Simulation summary

Within r2SCAN+rVV10, the reaction Si-O + H2 → Si-H + H-O of one molecule with one Si-O bond in phosphosilicate glass with one P to eight Si (modelled as Si32P4O74) (at one 1.63 Å bond picked for a low product, with the attacked Si bonded to 4 O, and the leaving O to 2 Si at an angle of 156° to the bond, before the molecule comes) (remark: the glass is a bond-switching model) is found to have a Bader charge on the attacked Si atom of 3.27 e and a Bader charge on the leaving O atom of -1.64 e. an excess Sb atom in non-crystalline Si$_2$N$_2$O (in the 0 charge state, mean over the most stable site of each cell) was studied in r2SCAN (remark: a learned potential made the glass; the guest binds to a flaw of the glass in some cells), where its Q$_B$(Sb) equals 0.55 e and its net spin moment equals 1 μ_B. An O atom (bonded to 2 In and 1 Ga at 1.87 to 2.23 Å) in amorphous oxide with a metal composition of In:Ga:Zn = 3:1:2 (sample 3, generated by quenching, no defect introduced) was studied in r2SCAN (remark: such values missed their lab check; a learned potential made the glass), where its ¹⁷O quadrupole coupling C_Q (eQV_zz/h) equals 5.13 MHz and its EFG asymmetry parameter η equals 0.23. Interstitial H (charge 0; as H on metal; nearest metals Zn at 1.8 Å, Zn at 1.8 Å, Zn at 3.4 Å, Zn at 3.4 Å and Ga at 3.5 Å) in a-InGaZnO$_4$ at a low density of 5.53 g/cm³ was studied in HSE06 on r2SCAN geometries (remark: not checked against measurements; a learned potential made the glass; this form is never the stable one in HSE06), where its In, Ga and H hyperfine-induced ESR width (SD of the full spectrum about its centre) equals 18.3 mT, its square root of the second central moment of the full EPR spectrum due to In, Ga and H hyperfine interactions without the nucleus contributing most equals 3.6 mT and its participation ratio (PR) of the spin density as a fraction of a roughly 170-atom cell equals 0.034.